Computed values

r²SCAN+rVV10 run on non-crystalline Al2O3, reaction Al-O + HCl → Al-Cl + H-O of one molecule with one Al-O bond, pre-reactive complex, one site selected for low E_TS: d(Al–O) = 1.77 Å, CN(attacked Al) = 4 O, CN(leaving O) = 3 Al, angles to the bond 91° and 138° (remark: a learned potential made the glass; other bonds change too) finished: distance from the attacked Al to the leaving O = 1.81 Å, distance from the attacked Al to the molecule's Cl = 2.72 Å, distance from the molecule's Cl to the transferred H = 1.35 Å, distance from the leaving O to the transferred H = 1.68 Å